First-principles data

cobalt (Co) (#194), under [10-10] uniaxial tensile stress | DFT (PBEsol) (remark: past the first instability in PBEsol) | volumetric strain at a tensile strain of 12.5% 6.1 % | volumetric strain at a tensile strain of 15% 7.4 % | volumetric strain at a tensile strain of 17.5% 8.5 % | volumetric strain at a tensile strain of 20% 9.8 % | volumetric strain at a tensile strain of 22.5% 10.9 % | volumetric strain at a tensile strain of 25% 11.9 %
niobium nitride (NbN) (#225), uniaxial strain εzz, z ⊥ (110), εxx = εyy = εxy = 0 | DFT (r2SCAN) (remark: in r2SCAN the structure is unstable, or nearly so, even before it's strained) | volumetric strain at a tensile strain of 36% 36.0 % | volumetric strain at a tensile strain of 39% 39.0 % | volumetric strain at a tensile strain of 42% 42.0 % | volumetric strain at a tensile strain of 45% 45.0 % | volumetric strain at a tensile strain of 48% 48.0 %
iridium oxide (IrO2) (#136), rutile type, shear system (110)[001], other stress components held at zero | DFT (r2SCAN) (remark: past the first instability in r2SCAN) | volumetric strain at a shear strain of 31.5% 1.1 % | volumetric strain at a shear strain of 33.9% 1.7 % | volumetric strain at a shear strain of 35% 2.1 % | volumetric strain at a shear strain of 36.8% 2.8 % | volumetric strain at a shear strain of 38.5% 23.6 %
zinc oxide (ZnO) (#186), hexagonal wurtzite, uniaxial [2-1-10] tension superimposed on a constant hydrostatic tensile preload of 2 GPa, other stresses relaxed, stress and strain zeroed after preloading | DFT (r2SCAN) | volumetric strain at a tensile strain of 15% 0.8 % | volumetric strain at a tensile strain of 17.5% -0.2 % | volumetric strain at a tensile strain of 18.2% -0.6 % | volumetric strain at a tensile strain of 20% -2.5 %
ruthenium (Ru) (#225), relaxed [100] tensile loading at a fixed hydrostatic pressure of 8 GPa, with the pressurized crystal as the stress and strain reference | DFT (r2SCAN) | volumetric strain at a tensile strain of 1% 0.3 % | volumetric strain at a tensile strain of 2.5% 0.8 % | volumetric strain at a tensile strain of 5% 1.9 % | volumetric strain at a tensile strain of 7.5% 3.0 %
platinum dialuminide (PtAl2) (#225), fluorite-type, (001)[110] shear at a fixed pressure of 8 GPa, other stresses relaxed, stresses and strains counted from the 8 GPa hydrostatic state | DFT (r2SCAN) | volumetric strain at a shear strain of 1.4% 0.0 % | volumetric strain at a shear strain of 3.5% 0.0 % | volumetric strain at a shear strain of 7% -0.1 %